Relaxed structures from a DFT study of the reaction C9H22NO3Si* → C9H20O3Si + NH2* at a full inhibitor layer of (3-aminopropyl)triethoxysilane (bound by APTES → SiC9H22NO3* + H*; 1.7 per nm²) on amorphous Si3N4 with 4.3 NH2 and 4.3 NH per nm²

They can include metastable forms and reference structures, such as a clean host or a free molecule. Learned potentials proposed many of the starting structures, and made any amorphous part.

A slab (C18H74N48O6Si33), relaxed in r2SCAN+rVV10 with the first 39 atoms held:
179
Lattice="10.7284 0 0 0.5929 10.8538 0 0 0 32.5" pbc="T T F"
H 2.188 4.547 6
H 5.754 2.33 6.18
H 10.494 4.261 6.169
H 3.997 7.335 6.398
H 6.981 8.052 6.418
H 3.483 2.948 6.589
H 6.258 10.457 6.727
H 5.228 4.859 6.786
Si 1.007 4.577 6.898
H 1.956 8.568 7.009
H 10.335 1.802 7.179
N 3.734 6.919 7.282
Si 5.192 1.868 7.478
N 3.711 2.662 7.536
N 8.811 6.255 7.483
H 2.967 10.382 7.474
N 5.474 0.144 7.553
H 8.732 0.884 7.606
H 11.187 8.916 7.608
N 0.959 6.191 7.706
Si 7.428 7.49 7.714
N 8.138 0.096 7.828
Si 4.791 5.75 7.882
Si 2.231 7.385 7.867
N 10.335 8.554 8.019
N 1.193 3.546 8.275
Si 10.277 6.88 8.401
N 3.258 10.443 8.433
Si 10.619 2.415 8.501
N 6.178 6.616 8.522
Si 6.697 0.455 8.707
N 6.376 2.136 8.839
Si 2.889 3.427 8.774
Si 9.291 9.658 8.783
Si 8.696 4.95 8.914
N 7.897 8.588 8.904
N 9.094 3.269 8.985
N 3.942 4.813 9.137
N 2.371 7.853 9.543
N 0.521 1.165 9.548
Si 2.233 0.783 9.612
Si 3.476 9.243 9.617
Si 7.531 3.029 9.796
N 9.804 5.947 9.789
N 7.261 4.737 9.87
N 3.068 2.23 10.001
N 4.952 8.589 10.018
Si 6.61 8.915 10.026
Si 6.425 6.191 10.221
N 7.005 10.537 10.341
N 9.515 10.701 10.28
Si 10.428 0.347 10.837
Si 3.952 4.999 10.846
N 3.328 10.517 10.808
Si 1.992 7.015 11.1
N 6.969 7.621 11.144
N 2.334 5.285 11.297
N 5.032 6.201 11.265
N 0.852 9.676 11.288
N 8.053 2.566 11.377
H 1.851 9.648 11.414
Si 10.078 5.746 11.455
Si 8.324 10.451 11.492
N 4.622 3.657 11.609
Si 4.703 7.863 11.631
Si 3.613 2.331 11.661
N 0.411 7.058 11.709
N 10.597 4.138 11.888
H 7.294 2.661 12.048
N 3.011 7.919 12.181
N 9.005 8.939 12.232
N 10.45 1.313 12.291
Si 9.535 2.808 12.283
Si 10.69 8.624 12.276
Si 4.114 10.532 12.338
N 4.479 1.073 12.428
H 5.243 3.808 12.396
Si 1.522 4.211 12.448
N 8.751 6.073 12.493
Si 7.987 7.588 12.512
N 2.17 2.576 12.605
N 5.075 9.148 12.734
N 7.197 0.337 12.962
H 6.005 9.296 13.097
H 8.597 5.414 13.246
Si 1.204 1.258 13.266
N 2.731 10.605 13.38
Si 5.774 1.116 13.562
Si 2.427 8.872 13.623
H 8.309 10.78 13.733
N 0.715 8.737 13.839
N 8.978 3.141 13.908
N 6.023 2.773 13.964
N 1.638 4.962 13.992
N 7.211 7.828 14.05
H 2.16 5.821 14.107
H 6.928 3.112 14.268
H 6.539 7.131 14.347
H 8.695 2.282 14.372
H 5.271 3.266 14.426
H 9.762 3.489 14.454
H 0.463 7.964 14.451
H 1.687 4.378 14.813
H 7.873 7.978 14.804
N 0.761 1.765 14.868
H 6.113 10.071 14.931
N 5.447 0.226 14.999
H 4.125 8.035 15.019
N 3.126 8.172 15.024
H 10.755 1.205 15.288
H 9.998 10.239 15.394
H 1.554 1.733 15.5
H 7.42 5.048 15.573
H 3.439 0.331 15.687
H 9.601 6.198 15.841
C 4.46 0.615 15.99
H 4.475 1.708 16.094
H 8.361 10.287 16.096
H 1.524 6.416 16.284
H 1.636 8.916 16.278
C 9.413 10.519 16.277
H 8.888 0.746 16.439
H 9.726 4.516 16.364
C 2.541 8.303 16.351
C 7.752 5.359 16.566
C 9.261 5.479 16.596
H 7.29 6.319 16.812
C 2.177 6.958 16.979
H 3.215 8.836 17.033
H 3.091 6.356 17.058
H 5.401 9.744 17.179
H 7.414 4.617 17.292
O 9.808 8.375 17.267
C 5.353 10.83 17.337
C 9.923 9.78 17.493
H 5.764 0.274 17.662
H 10.97 10.045 17.695
O 9.698 5.86 17.895
H 4.939 7.469 17.898
H 2.711 0.153 18.023
Si 10.4 7.266 18.332
C 3.724 0.309 18.414
C 1.516 7.126 18.355
H 9.341 10.053 18.382
H 3.78 1.368 18.689
C 5.244 7.609 18.943
H 1.974 7.965 18.889
H 6.248 8.044 18.941
H 1.714 6.251 18.985
H 5.908 5.578 19.181
O 4.321 8.498 19.563
H 4.227 5.863 19.671
C 5.234 6.284 19.669
H 6.122 1.231 19.947
H 8.089 6.773 19.935
O 9.981 7.61 19.869
Si 4.523 10.08 19.902
H 8.137 8.545 19.982
C 8.633 7.635 20.339
O 6.048 10.203 20.503
H 5.556 6.413 20.703
C 6.017 0.615 20.85
H 8.643 10.753 20.821
O 3.371 10.493 20.972
H 1.273 8.812 21.251
C 7.364 0.408 21.501
H 5.341 1.144 21.533
H 7.803 1.369 21.776
C 8.632 7.605 21.848
H 3.608 8.791 22.143
C 1.547 9.417 22.117
C 3.028 9.72 22.126
H 0.97 10.343 22.086
H 9.074 6.678 22.216
H 7.61 7.687 22.225
H 9.212 8.442 22.242
H 7.855 10.655 22.401
H 1.269 8.866 23.019
H 3.301 10.304 23.011

A slab (C18H74N48O6Si33), relaxed in r2SCAN+rVV10 with the first 39 atoms held:
179
Lattice="10.7284 0 0 0.5929 10.8538 0 0 0 32.5" pbc="T T F"
H 2.188 4.547 6
H 5.754 2.33 6.18
H 10.494 4.261 6.169
H 3.997 7.335 6.398
H 6.981 8.052 6.418
H 3.483 2.948 6.589
H 6.258 10.457 6.727
H 5.228 4.859 6.786
Si 1.007 4.577 6.898
H 1.956 8.568 7.009
H 10.335 1.802 7.179
N 3.734 6.919 7.282
Si 5.192 1.868 7.478
N 3.711 2.662 7.536
N 8.811 6.255 7.483
H 2.967 10.382 7.474
N 5.474 0.144 7.553
H 8.732 0.884 7.606
H 11.187 8.916 7.608
N 0.959 6.191 7.706
Si 7.428 7.49 7.714
N 8.138 0.096 7.828
Si 4.791 5.75 7.882
Si 2.231 7.385 7.867
N 10.335 8.554 8.019
N 1.193 3.546 8.275
Si 10.277 6.88 8.401
N 3.258 10.443 8.433
Si 10.619 2.415 8.501
N 6.178 6.616 8.522
Si 6.697 0.455 8.707
N 6.376 2.136 8.839
Si 2.889 3.427 8.774
Si 9.291 9.658 8.783
Si 8.696 4.95 8.914
N 7.897 8.588 8.904
N 9.094 3.269 8.985
N 3.942 4.813 9.137
N 2.371 7.853 9.543
N 0.522 1.161 9.543
Si 2.235 0.784 9.612
Si 3.474 9.245 9.619
Si 7.532 3.029 9.8
N 9.796 5.961 9.785
N 7.264 4.739 9.876
N 3.071 2.231 10.002
N 4.951 8.59 10.017
Si 6.609 8.916 10.024
Si 6.423 6.192 10.22
N 7.008 10.536 10.341
N 9.521 10.693 10.282
Si 10.437 0.338 10.837
Si 3.956 4.993 10.847
N 3.328 10.52 10.811
Si 1.997 7.007 11.104
N 6.964 7.622 11.146
N 2.336 5.272 11.297
N 5.031 6.2 11.264
N 0.854 9.662 11.291
N 8.058 2.566 11.379
Si 10.068 5.748 11.442
H 1.852 9.637 11.427
Si 8.329 10.441 11.492
N 4.628 3.655 11.617
Si 4.705 7.864 11.631
Si 3.615 2.332 11.664
N 0.417 7.04 11.73
N 10.578 4.136 11.829
H 7.301 2.626 12.055
N 3.012 7.917 12.181
N 9.012 8.928 12.233
N 10.467 1.313 12.282
Si 9.546 2.795 12.274
Si 10.695 8.615 12.288
Si 4.113 10.535 12.343
N 4.478 1.076 12.437
H 5.256 3.798 12.4
Si 1.485 4.182 12.41
N 8.762 6.08 12.505
Si 7.983 7.59 12.515
N 2.165 2.583 12.601
N 5.074 9.149 12.733
N 7.198 0.322 12.956
H 6.001 9.297 13.103
H 8.485 5.369 13.168
Si 1.207 1.242 13.295
N 2.733 10.597 13.389
Si 5.785 1.108 13.564
Si 2.441 8.859 13.634
H 8.346 10.82 13.729
N 0.728 8.742 13.841
N 9.072 3.145 13.921
N 6.098 2.759 13.953
N 1.425 4.81 14.034
N 7.204 7.83 14.049
H 1.211 5.802 14.077
H 7.046 3.018 14.224
H 9.727 3.809 14.325
H 6.527 7.14 14.35
H 9.106 2.319 14.512
H 5.414 3.252 14.511
H 2.276 4.665 14.565
H 11.133 8.11 14.567
H 7.863 7.992 14.803
N 0.78 1.588 14.931
H 6.121 10.072 14.946
N 5.438 0.226 15.001
H 4.16 8.032 15.009
N 3.164 8.189 15.031
H 0.738 2.568 15.181
H 9.913 10.314 15.249
H 3.417 0.276 15.641
H 1.365 1.102 15.597
H 7.175 5.172 15.788
H 9.465 6.165 15.773
C 4.415 0.617 15.954
H 4.373 1.713 15.998
H 8.33 10.234 16.088
C 9.379 10.524 16.179
H 1.646 6.363 16.285
H 1.668 8.877 16.297
H 8.822 0.748 16.355
H 9.488 4.497 16.36
C 2.59 8.29 16.361
C 9.142 5.509 16.591
C 7.632 5.526 16.716
H 7.274 6.538 16.924
C 2.266 6.934 16.987
H 3.25 8.843 17.043
H 3.199 6.364 17.087
O 9.964 8.382 17.094
C 4.698 0.076 17.348
H 5.362 9.835 17.276
C 10.036 9.797 17.325
H 11.086 10.103 17.423
H 7.312 4.872 17.529
H 5.686 0.418 17.677
O 9.754 5.888 17.813
H 2.624 0.257 17.952
Si 10.461 7.296 18.23
C 1.567 7.082 18.346
H 4.745 7.6 18.319
H 9.541 10.033 18.275
C 3.62 0.475 18.359
H 3.639 1.558 18.527
H 1.704 6.177 18.949
H 2.029 7.891 18.922
H 6.021 8.269 19.347
C 5.011 7.85 19.353
H 8.174 8.764 19.593
H 8.026 7 19.665
O 9.962 7.73 19.722
H 5.915 1.534 19.848
H 5.628 5.848 19.833
O 4.085 8.822 19.832
Si 4.354 10.426 19.97
C 8.583 7.859 20.061
H 3.938 6.206 20.23
C 4.95 6.613 20.219
H 7.9 0.174 20.539
O 5.876 10.551 20.576
C 5.911 0.961 20.785
O 2.615 0.171 20.955
H 1.204 9.207 21.089
H 5.24 6.846 21.244
C 7.326 0.746 21.27
H 7.824 1.704 21.426
H 5.337 1.537 21.521
C 8.44 7.942 21.562
H 0.656 10.794 21.653
H 7.401 8.137 21.831
H 9.053 8.756 21.95
C 1.277 9.931 21.902
H 8.765 7.012 22.031
C 2.71 10.362 22.12
H 7.327 0.196 22.212
H 3.336 9.495 22.36
H 0.879 9.467 22.807
H 2.19 0.215 22.952

A slab (C9H54N48O3Si32), relaxed in r2SCAN+rVV10 with the first 39 atoms held:
146
Lattice="10.7284 0 0 0.5929 10.8538 0 0 0 32.5" pbc="T T F"
H 2.188 4.547 6
H 5.754 2.33 6.18
H 10.494 4.261 6.169
H 3.997 7.335 6.398
H 6.981 8.052 6.418
H 3.483 2.948 6.589
H 6.258 10.457 6.727
H 5.228 4.859 6.786
Si 1.007 4.577 6.898
H 1.956 8.568 7.009
H 10.335 1.802 7.179
N 3.734 6.919 7.282
Si 5.192 1.868 7.478
N 3.711 2.662 7.536
N 8.811 6.255 7.483
H 2.967 10.382 7.474
N 5.474 0.144 7.553
H 8.732 0.884 7.606
H 11.187 8.916 7.608
N 0.959 6.191 7.706
Si 7.428 7.49 7.714
N 8.138 0.096 7.828
Si 4.791 5.75 7.882
Si 2.231 7.385 7.867
N 10.335 8.554 8.019
N 1.193 3.546 8.275
Si 10.277 6.88 8.401
N 3.258 10.443 8.433
Si 10.619 2.415 8.501
N 6.178 6.616 8.522
Si 6.697 0.455 8.707
N 6.376 2.136 8.839
Si 2.889 3.427 8.774
Si 9.291 9.658 8.783
Si 8.696 4.95 8.914
N 7.897 8.588 8.904
N 9.094 3.269 8.985
N 3.942 4.813 9.137
N 2.371 7.853 9.543
N 0.522 1.157 9.54
Si 2.235 0.786 9.612
Si 3.474 9.245 9.618
Si 7.533 3.029 9.801
N 9.797 5.958 9.783
N 7.263 4.739 9.877
N 3.069 2.233 10.007
N 4.949 8.59 10.018
Si 6.608 8.914 10.023
Si 6.42 6.193 10.218
N 7.01 10.534 10.342
N 9.525 10.685 10.282
Si 10.441 0.334 10.838
Si 3.957 4.994 10.848
N 3.329 10.521 10.811
Si 1.998 7.01 11.108
N 6.967 7.619 11.139
N 2.339 5.275 11.303
N 5.027 6.206 11.264
N 0.855 9.658 11.298
N 8.064 2.568 11.379
Si 10.07 5.746 11.439
H 1.852 9.629 11.435
Si 8.333 10.435 11.491
N 4.631 3.658 11.616
Si 4.695 7.868 11.634
Si 3.618 2.336 11.671
N 0.416 7.038 11.719
N 10.582 4.136 11.827
H 7.308 2.63 12.055
N 3.005 7.92 12.196
N 9.009 8.919 12.238
N 10.477 1.315 12.277
Si 9.551 2.793 12.277
Si 10.69 8.604 12.289
Si 4.123 10.541 12.335
N 4.487 1.081 12.445
H 5.268 3.794 12.395
Si 1.485 4.187 12.413
N 8.775 6.082 12.513
Si 7.975 7.581 12.51
N 2.171 2.592 12.614
N 5.083 9.158 12.725
N 7.215 0.327 12.951
H 8.454 5.353 13.135
H 6.015 9.324 13.076
Si 1.21 1.249 13.301
N 2.749 10.61 13.387
Si 5.806 1.116 13.565
Si 2.434 8.899 13.652
H 8.366 10.826 13.722
N 0.733 8.725 13.832
N 6.107 2.775 13.933
N 9.074 3.138 13.921
N 1.409 4.815 14.039
N 7.159 7.799 14.029
H 1.13 5.789 14.095
H 7.052 3.033 14.218
H 6.366 7.206 14.239
H 9.705 3.816 14.339
H 9.114 2.315 14.515
H 5.418 3.253 14.499
H 2.255 4.686 14.58
H 11.111 8.256 14.654
H 7.787 7.803 14.823
N 0.763 1.568 14.931
N 5.503 0.239 15.015
H 6.247 10.091 14.971
N 3.167 8.403 15.129
H 0.732 2.536 15.222
H 4.17 8.532 15.156
H 2.946 7.469 15.447
H 3.444 0.39 15.524
H 1.265 1.017 15.612
C 4.439 0.585 15.948
H 4.49 1.662 16.156
H 5.171 9.601 17.024
C 5.149 10.674 17.257
H 5.516 0.049 17.732
H 4.219 7.264 17.721
H 3.034 10.825 17.668
C 3.389 0.117 18.202
H 3.404 1.168 18.512
C 4.397 7.335 18.801
H 4.77 5.23 19.046
H 5.441 7.634 18.954
H 3.088 5.712 19.331
O 3.52 8.322 19.332
C 4.129 6.006 19.47
Si 3.923 9.863 19.685
H 5.548 0.802 20.074
H 8.032 10.036 20.296
O 5.393 9.748 20.407
H 4.328 6.072 20.54
H 0.913 8.509 20.607
O 2.775 10.458 20.674
C 5.54 0.027 20.852
H 10.926 10.035 21.155
C 7.545 10.453 21.178
C 0.855 9.211 21.439
H 7.539 0.452 21.527
H 5.052 0.455 21.736
C 2.234 9.733 21.779
H 7.539 9.692 21.96
H 2.898 8.906 22.055
H 11.144 8.7 22.299
H 2.191 10.422 22.628

A molecule (C9H20O3Si), relaxed in r2SCAN+rVV10:
33
C9H20O3Si
C 3.648 0.614 -0.927
C 2.911 -0.219 -0.196
C 1.908 -1.181 -0.733
Si 0.163 -0.772 -0.228
O 0.225 -0.682 1.402
C -0.908 -0.384 2.214
C -0.443 -0.084 3.62
O -0.414 0.619 -0.866
C 0.025 1.924 -0.487
C 0.557 2.665 -1.691
O -0.839 -1.943 -0.747
C -2.027 -1.783 -1.521
C -3.21 -1.422 -0.65
H 3.585 0.623 -2.01
H 4.34 1.308 -0.467
H 3.01 -0.198 0.887
H 2.099 -2.19 -0.35
H 1.955 -1.232 -1.824
H -1.448 0.476 1.798
H -1.592 -1.24 2.206
H 0.228 0.776 3.624
H 0.091 -0.939 4.034
H -1.296 0.138 4.264
H 0.792 1.858 0.293
H -0.836 2.451 -0.061
H 1.436 2.158 -2.089
H 0.842 3.682 -1.415
H -0.203 2.717 -2.471
H -1.87 -1.017 -2.286
H -2.198 -2.737 -2.024
H -3.358 -2.172 0.128
H -4.12 -1.364 -1.251
H -3.054 -0.451 -0.176
